Calculations on the (10-1) surface of BaSb2B4O12 (C2/c) (ending in half a plane of O over half a plane of O, B, half a plane of O, O, O, half a plane of O and B, from the bulk band edges) with DFT-HSE06 yield an IP of 9.02 eV.
With DFT-HSE06, we obtain for a (010)-oriented surface of Fe2Cu2Ge4O13 (P21/m) (terminated by a half-occupied layer of Cu, with Fe, 4 O, Ge4O5, 4 O, Fe, 2 Cu and Fe beneath, from the bulk band edges) an IP of 8.64 eV.
With r2SCAN+U, we obtain for a (110)-oriented surface of strontium cobalt tantalum oxide (Sr2CoTaO6) (Fm-3m) (terminated by a half-occupied layer of O, with Sr2CoTaO2 beneath, from the bulk band edges) an IP of 6.65 eV.
With DFT-HSE06, we obtain for the (01-12) surface of delafossite CuRhO2 (R-3m) (ending in O over CuRh, from the bulk band edges) an IP of 5.61 eV.
With DFT-HSE06, we obtain for a (010)-oriented surface of calcium yttrium copper sulfide (CaYCuS3) (Cmcm) (Ca-terminated, with 2 S beneath, from the bulk band edges) an IP of 3.99 eV.
Calculations on the (101) surface of SnTe (Pnma) (ending in Sn over Sn, from the bulk band edges) with r2SCAN+rVV10 yield an IP of 4.41 eV.
Calculations on a (100)-oriented surface of bismuth selenide (Bi2Se3) (P21/m) (Se-terminated, with BiSe beneath, from the bulk band edges) with r2SCAN+rVV10 yield an IP of 5.64 eV.
Calculations on a (010)-oriented surface of B-type Sc2O3 (C2/m) (Sc2O3-terminated, with Sc2O3 beneath, from the bulk band edges) with DFT-r2SCAN yield an IP of 5.36 eV.
Calculations on a (001)-oriented surface of lead zirconium oxide (PbZr3O7) (P21/m) (O-terminated, with O and Zr beneath, from the bulk band edges) with DFT-HSE06 yield an IP of 6.02 eV.
With DFT-r2SCAN, we obtain for the (210) surface of CoSbS (P213) (ending in Co over Sb2S2, from the bulk band edges) an IP of 5.14 eV.
With DFT-HSE06, we obtain for a (10-11)-oriented surface of antarcticite (CaCl2·6H2O) (H-terminated, with HO (out of HO2), H, H, O and H beneath, from the bulk band edges) an IP of 7.45 eV.
Calculations on a (110)-oriented surface of silver copper indium selenide (AgCuIn2Se4) (I-4) (Se-terminated, with AgIn beneath, from the bulk band edges) with DFT-HSE06 yield an IP of 5.77 eV.